First-principles data

Calculations on P42/nmc tetragonal HfO2, Y on 12.5% of cation sites, compensating O vacancies on 3.12% of O sites (film constrained in plane to the (111) net of the polar phase, biaxially strained by +2%, own lowest-energy orientation, alloy modeled by one Hf28Y4O62 SQS) with HSE06 on r²SCAN+rVV10 geometries (remark: not checked against measurements; the tetragonal cell is distorted, and is tetragonal only on average) yield a highest occupied level relative to that of the polar Pca2_1 film, aligned at the anions of 0.03 eV and a CBM position referenced to the CBM of the polar Pca21 film, using anion alignment of 0.50 eV.
With HSE06 on r²SCAN+rVV10 geometries, we obtain for polar Pca2₁ ZrO2 containing Lu on 6.25% of cation sites together with compensating O-site vacancies on 1.56% of O sites (film constrained in plane to the (001) net of the polar phase, biaxially strained by -2%, own lowest-energy orientation, alloy modeled by one Zr30Lu2O63 SQS) (remark: not checked against measurements) a highest occupied level relative to that of the polar Pca2_1 film, aligned at the anions of -0.08 eV and a CBM position referenced to the CBM of the polar Pca21 film, using anion alignment of -0.04 eV.